compound	symmetry	method	result
Mg2InAl	Pmmm	DFT-r2SCAN	resistivity times mean free path along worst axis 8.84 ×10⁻¹⁶ Ω m²
orthorhombic La$_4$Bi$_3$As	Cmmm	r2SCAN+rVV10	resistivity times mean free path along worst axis 264 ×10⁻¹⁶ Ω m²
tetragonal Au$_6$In	P4/mmm	DFT-r2SCAN	resistivity times mean free path along worst axis 13.7 ×10⁻¹⁶ Ω m²
orthorhombic Zr$_4$Ni$_3$Ir	Pmm2	DFT-r2SCAN	resistivity times mean free path along worst axis 19.5 ×10⁻¹⁶ Ω m²
orthorhombic Y$_2$ZnAs	Amm2	DFT-r2SCAN	resistivity times mean free path along worst axis 67.5 ×10⁻¹⁶ Ω m²
monoclinic BaAu$_3$Si$_2$	C2/m	DFT-r2SCAN	resistivity times mean free path along worst axis 37.7 ×10⁻¹⁶ Ω m²
orthorhombic Ca$_3$Ni$_4$As$_4$	Immm	DFT-r2SCAN	resistivity times mean free path along worst axis 23.5 ×10⁻¹⁶ Ω m²
tetragonal LaCoGa$_3$	I4mm	DFT-r2SCAN	resistivity times mean free path along worst axis 34.1 ×10⁻¹⁶ Ω m²
tetragonal CrNi$_9$Sn$_2$	P4/mmm	DFT-r2SCAN	resistivity times mean free path along worst axis 27.4 ×10⁻¹⁶ Ω m²; spin polarisation of current 6 %
hexagonal Y$_3$AuAl$_3$Ge$_2$	P$\bar{6}$2m	DFT-r2SCAN	resistivity times mean free path along worst axis 32.5 ×10⁻¹⁶ Ω m²
trigonal Cs$_3$Ag$_2$CdCl$_9$	P$\bar{3}$m1	r2SCAN+rVV10	resistivity times mean free path along worst axis 89.8 ×10⁻¹⁶ Ω m²
orthorhombic VMo$_2$Ir$_3$	Pmmm	DFT-r2SCAN	resistivity times mean free path along worst axis 7.76 ×10⁻¹⁶ Ω m²
orthorhombic Ca$_3$Zn$_2$In$_9$	Immm	DFT-r2SCAN	resistivity times mean free path along worst axis 22.5 ×10⁻¹⁶ Ω m²
trigonal LiPd$_2$Sn$_2$	P$\bar{3}$m1	DFT-r2SCAN	resistivity times mean free path along worst axis 16.6 ×10⁻¹⁶ Ω m²
orthorhombic Sc$_4$InS$_2$	Cmcm	DFT-r2SCAN	resistivity times mean free path along worst axis 46.3 ×10⁻¹⁶ Ω m²
tetragonal MgAg$_2$Sb	I4/mmm	DFT-r2SCAN	resistivity times mean free path along worst axis 19.9 ×10⁻¹⁶ Ω m²
Ca2MgGa7	P-4m2	DFT-r2SCAN	resistivity times mean free path along worst axis 71.7 ×10⁻¹⁶ Ω m²
PtAuZn2	Cmmm	DFT-r2SCAN	resistivity times mean free path along worst axis 15.1 ×10⁻¹⁶ Ω m²
PuPt2GeH	Cmcm	DFT-r2SCAN	resistivity times mean free path along worst axis 53.8 ×10⁻¹⁶ Ω m²
tetragonal ScZr$_4$P$_5$	I4/mmm	DFT-r2SCAN	resistivity times mean free path along worst axis 15.0 ×10⁻¹⁶ Ω m²
LaIrPt	Imma	DFT-r2SCAN	resistivity times mean free path along worst axis 16.0 ×10⁻¹⁶ Ω m²
hexagonal TiNbB$_4$	P6/mmm	DFT-r2SCAN	resistivity times mean free path along worst axis 9.12 ×10⁻¹⁶ Ω m²
rhombohedral SrPt$_2$Zn	R$\bar{3}$m	DFT-r2SCAN	resistivity times mean free path along worst axis 25.6 ×10⁻¹⁶ Ω m²
monoclinic Cu$_4$Au$_3$Ga$_2$	C2/m	DFT-r2SCAN	resistivity times mean free path along worst axis 11.8 ×10⁻¹⁶ Ω m²